{"compound": "amorphous ZrO2 on amorphous SiO2", "system": "Zr atom (bonded to 7 O at 1.98 to 2.39 Å; 2.9 Å from the defect's centre; 0.9 Å into the amorphous ZrO2 from the interface) at an O vacancy (charge +1; spin moment 1 μB; 2.8 Å into the amorphous ZrO2 from the interface) in a stack", "method": "HSE06 ΔSCF", "remark": "atoms' shifts narrowly missed their lab check; one small model of the interface; the mean of any spin-split line; includes a wider rearrangement of the stack; atoms move off their sites", "Zr 3d core-level shift relative to the same atom in the defect-free structure [eV]": -1.12}
{"compound": "SiO2(101) (α-cristobalite, 4.9 single silanols/nm²)", "system": "reaction O-SiH3* + MeNH2 → O-SiH2(NHMe)* + H2 (co-reactant's ligand exchange; following O-H* + SiH3(NiPr2) → O-SiH3* + HNiPr2; the grafted Si is bonded to one O of the surface), 1.63 nm² cell", "method": "transition-state theory on r2SCAN+rVV10", "remark": "this method missed its lab check on barriers; a higher saddle may lie on the way", "log10 of the rate constant (s⁻¹) for reaction from the adsorbed state at 400 °C": 1.4}
{"compound": "amorphous In-Zn oxide (In:Zn = 1:2)", "system": "Zn atom (bonded to 4 O; 2.64 Å from the defect) at interstitial H (charge -1; as a hydroxyl; nearest metals Zn at 2.4 Å, In at 2.5 Å, Zn at 2.6 Å, In at 2.7 Å and Zn at 2.7 Å)", "method": "LAK on r2SCAN geometries", "remark": "such values missed their lab check; a learned potential made the glass; it may ionize in a larger cell; metals trap two of the electrons, and in HSE06 such forms are almost never as stable as charge +1", "C_Q (e²qQ/h) of ⁶⁷Zn [MHz]": -17.4}
{"compound": "an α-In2Se3-type monolayer of Al2Te3", "system": "in a form with sixfold metals and the middle anion off-centre, on the polar form's lattice", "method": "LDA", "remark": "not checked against measurements; the gap closes away from the polar form, so it's sensitive to the k-mesh", "energy relative to the polar phase [meV per 5-atom cell]": 35.42}
{"compound": "rupture of the Si–O bond of Si(NH2)3-OSiH3 (a model cluster for silicon oxynitride) by a water molecule with the aid of NH3 in aqueous solution", "system": "3 further explicit waters, etchant at 1 mol/L, associative path", "method": "ωB97M-V/SMD//B3LYP-D4", "remark": "this method missed its lab check; the change with temperature is unreliable; probably overstates the barrier, as another protonated group would leave first", "maximum Gibbs energy rise from the reactants or any on- or off-path minimum to a later transition state at 80 °C [kJ mol⁻¹]": 74.9, "base-10 logarithm of the per-bond Eyring rate in s⁻¹ at 80 °C and an etchant concentration of 1 mol L⁻¹": 1.8}
{"compound": "tungsten (W)", "space_group": "Pm-3n", "system": "C at a vacancy trap site, the lowest of the inequivalent W sites, vacancies in equilibrium, under 1 bar each of CH4 and H2, if no compound forms", "method": "r2SCAN+rVV10 on rescaled r2SCAN geometries", "remark": "not checked against measurements", "common logarithm of the equilibrium C-to-host atom ratio in solid solution at 100 °C": -58.2, "common logarithm of the equilibrium C-to-host atom ratio in solid solution at 400 °C": -29.5, "common logarithm of the equilibrium C-to-host atom ratio in solid solution at 800 °C": -16.0}
{"compound": "stibnite antimony sulfide", "space_group": "Pnma", "system": "substitutional tellurium impurity at the sulfur site, on the 4c site with 3 Sb neighbours at a mean 2.63 Å, in the growth that favours it most, with chemical potentials relative to the elements of -0.22 eV for Te and -0.53 eV for S", "method": "r2SCAN+rVV10 with HSE06 band edges", "remark": "a lower state may be missing; not checked against measurements", "formation energy at the VBM for charge state +2 [eV]": -0.66, "formation energy at the VBM for charge state 0 [eV]": 0.29, "formation energy at the VBM for charge state -2 [eV]": 3.35, "energy of defect formation with the Fermi level at the gap centre [eV]": 0.29}
{"compound": "the reaction NiCp(NO)* → Ni(cyclo[CCHCHCHCH])(NO)* + H* on Al/Ni-terminated NiAl(110) precovered with 3.0 (Cp) per nm²", "system": "1.64 nm² cell", "method": "rev-vdW-DF2", "remark": "this method missed its lab check on clean surfaces' barriers; the clean surface's cell may differ in width", "transition-state energy relative to that on the clean surface, both referenced to the gas phase [eV]": 0.82}
{"compound": "4H-silicon carbide", "system": "substitutional beryllium impurity at the carbon site, 4H polytype, charge +4, on the C site with 4 Si at 1.89 Å, atom: Si with 3 C at 1.82 to 1.89 Å and 1 Be at 2.32 Å, 2.1 Å from the defect", "method": "r2SCAN", "net Bader charge on Si in the ground state [e]": 2.24, "Bader charge difference Δq of Si (defective minus pristine crystal) [e]": -0.49}
{"compound": "AlHCl2* on Al/Ru-terminated RuAl(110)", "method": "r2SCAN+rVV10//rev-vdW-DF2", "remark": "the same calculation in rev-vdW-DF2 missed its lab check; some starts fell apart, so it may be short-lived; the slab's lower magnetic state isn't used", "binding energy to the surface (negative if bound) [eV]": -3.31, "formation energy relative to Al(s), HCl(g) and H2(g) [eV]": -4.98}
{"compound": "amorphous Ga-Zn oxide (Ga:Zn = 1:1)", "system": "O atom (bonded to 2 Ga and 1 Zn at 1.83 to 1.98 Å) (the lower in coupling of 2 such), defect-free, quenched sample 6", "method": "LAK on r2SCAN geometries", "remark": "such values missed their lab check; a learned potential made the glass", "¹⁷O quadrupole coupling C_Q (eQV_zz/h) [MHz]": 4.45}
{"compound": "Rh atom inserted into amorphous GeSe2", "system": "mean over cells' lowest sites", "method": "PBEsol on r2SCAN geometries", "remark": "not checked against measurements; a learned potential made the glass; the guest binds to a flaw of the glass in some cells; charge or spin leaves the guest in some cells; a charge between them is left out, as it didn't stay on the guest; inside a band", "(3+/1+) level relative to the valence band maximum [eV]": -0.79}
{"compound": "In-Ga-Zn oxide (amorphous, 1:3:2 metal atomic ratio)", "system": "O atom (bonded to 1 In, 1 Ga and 1 Zn; 3.19 Å from the defect) at an O vacancy holding one H (charge -1; as H on metal; the missing O was bonded to 2 In, 1 Ga and 1 Zn; nearest metals Ga at 2.1 Å, In at 2.2 Å, Zn at 2.2 Å, In at 2.4 Å and Zn at 3.2 Å)", "method": "HSE06 on r2SCAN geometries", "remark": "such values missed their lab check; a learned potential made the glass; it may ionize in a larger cell; metals trap two of the electrons, and in HSE06 such forms are almost never as stable as charge +1", "¹⁷O quadrupole coupling C_Q (eQV_zz/h) [MHz]": 4.18}
{"compound": "Al diffusion along the bcc-Mo Σ13 (431)[-111] symmetrical tilt grain boundary", "method": "r2SCAN", "remark": "this method missed its lab check", "activation energy Q for diffusion parallel to [-111], incl. any defect formation [eV]": 2.54, "activation energy Q for diffusion parallel to [2-57], incl. any defect formation [eV]": 2.98, "minimum activation energy over directions, referenced to bulk diffusion [eV]": -1.91, "activation energy of the triple product sδD_gb minus that of bulk diffusion (easiest direction) [eV]": -2.06}
{"compound": "Cu diffusion along the coincidence interface of Ir(111) with O-terminated α-quartz SiO2(0001)", "system": "matched at 13:4 surface cells, rotated by 13.9°, SiO2 strained by -0.4% and -0.4%", "method": "RPBE", "remark": "the same calculation in r2SCAN missed its lab check; an idealized interface", "migration energy of the Cu–vacancy pair on Ir sites along [-101] [eV]": 2.47, "migration energy of the Cu–vacancy pair on Ir sites along [1-21] [eV]": 2.47, "migration energy of the Cu interstitial or interstitialcy along [-101] [eV]": 0.90, "migration energy of the Cu interstitial or interstitialcy along [1-21] [eV]": 0.90}
{"compound": "SiF3-NHSi(OH)3 + H2O reaction in aqueous solution (Si–N cleavage, silicon nitride cluster model)", "system": "3 further explicit waters, in pure water, associative path", "method": "LC-ωPBE-D3(BJ)/SMD//B3LYP-D4", "remark": "this method missed its lab check", "Gibbs free energy change from the separated reactants to the product complex at 25 °C [kJ mol⁻¹]": -51.3}
{"compound": "bare GaSb(110) surface", "system": "etch step (*Sb)2GaF → the surface without it + GaF(g) (GaF leaving; once the site has reacted with 1 HF), 1.58 nm² cell", "method": "rev-vdW-DF2//r2SCAN+rVV10", "remark": "not checked against measurements; it's only for a move to another site", "ΔE_rxn before desorption of the products [eV]": 0.21}
{"compound": "a-InZnO (In:Zn = 5:1)", "system": "O atom (bonded to 4 In; 2.52 Å from the defect) at interstitial H (charge -1; as H on metal; nearest metals In at 1.8 Å, In at 2.3 Å, In at 2.5 Å, In at 3.1 Å and In at 3.1 Å)", "method": "HSE06 on r2SCAN geometries", "remark": "such values missed their lab check; a learned potential made the glass; usually not the lowest form at this charge; includes a lasting rearrangement of the glass", "¹⁷O quadrupole coupling C_Q (eQV_zz/h) [MHz]": -1.54}
{"compound": "hydroxylated (-111) face of monoclinic-phase HfO2 bearing 2.3 terminal and 2.3 bridging OH groups per square nanometer", "system": "C atom (in a molecule with no bond to the surface; bonded to H, 2 C and Ru; one of 8 alike) of intact adsorbed Ru(EtCp)2, coverage 0.76 per nm²", "method": "r2SCAN ΔSCF on r2SCAN+rVV10 geometries", "remark": "its lab check passed, but had no case like this", "C 1s binding energy (referenced to the vacuum level of the adsorbate-free surface, calibrated to one measured line) [eV]": 289.54}
{"compound": "pre-reaction complex of the gas-phase protolysis TaBr5 + CH3SH → Ta(CH3S)Br4 + HBr", "system": "singlet", "method": "ωB97X-D3(BJ)", "entropy relative to the separated reactants at 298 K and 1 bar [J/(mol K)]": -158.8, "total Hirshfeld charge of the reactant 1 fragment [e]": -0.24}
{"compound": "reaction NH3* + O* → NH2* + OH* on Ir(111) precovered with 6.8 CN per nm²", "system": "1.03 nm² cell", "method": "harmonic transition-state theory on r2SCAN+rVV10//rev-vdW-DF2", "remark": "the same calculation in rev-vdW-DF2 missed its lab check on clean surfaces' barriers; the layer rearranges into a higher form than its reference, and a lower one may exist; the search may have missed a lower arrangement of the layer", "common logarithm of the rate constant of the forward reaction in s⁻¹ per site, at 200 °C and unit coverages": -1.6, "common logarithm of the rate constant of the forward reaction in s⁻¹ per site, at 300 °C and unit coverages": 1.1, "common logarithm of the rate constant of the forward reaction in s⁻¹ per site, at 400 °C and unit coverages": 3.0, "log10 of the backward rate constant in site⁻¹ s⁻¹ at 300 °C and unit coverages": 7.9}
{"compound": "initially bare amorphous InGaZnO4, then with 7.7 HF per nm² added", "system": "recoil ejection of H2O from the surface, kick along the outward normal to the group H2O as a whole, which has 1 O-Zn bond to the surface and whose O lies 0.65 Å below the highest atom, 1.16 nm² cell at 0 K", "method": "RPBE on r2SCAN geometries", "remark": "not checked against measurements; a learned potential made the glass", "unrelaxed removal energy of neutral H2O (all atoms fixed) [eV]": 1.00}
{"compound": "bilayer of WSiGeN4 (N-Ge-N-W-N-Si-N from the bottom) on MoSi2N4 in AbBcBbA CbBaBbC stacking", "system": "sites lettered from the bottom, anions in capitals, strained to a common lattice", "method": "rev-vdW-DF2", "remark": "not checked against measurements", "computed Eg [eV]": 1.54}
{"compound": "dissociation of adsorbed SiHCl3 into SiHCl2* and Cl* on the Ni/Si-terminated (111) surface of NiSi at a Cl precoverage of 6.9 nm⁻²", "system": "1.16 nm² cell", "method": "RPBE//rev-vdW-DF2", "remark": "the layer rearranges into a higher form than its reference, and a lower one may exist", "Ea,rev (from separately adsorbed products) [eV]": 1.50, "TS energy vs. gas-phase reactant [eV]": 3.06}